A Ga atom (bonded to 5 O at 1.83 to 2.03 Å) in amorphous InGaZnO₄ quenched at 270 K/ps (defect-free quenched configuration #1) was studied in r²SCAN with semicore states (remark: such values missed their lab check; a learned potential made the glass), where its ⁷¹Ga quadrupolar coupling constant C_Q equals -10.7 MHz. Within LAK on r²SCAN geometries, a Ga atom (bonded to 4 O; 3.41 Å from the defect) at interstitial H (charge +1; as a hydroxyl; nearest metals Ga at 2.4 Å, Ga at 2.6 Å, Ga at 2.6 Å, Ga at 3.1 Å and Ga at 3.4 Å) in amorphous Ga2O3 (remark: such values missed their lab check; a learned potential made the glass; includes a lasting rearrangement of the glass) is found to have a ⁷¹Ga quadrupolar coupling constant C_Q of 24.3 MHz.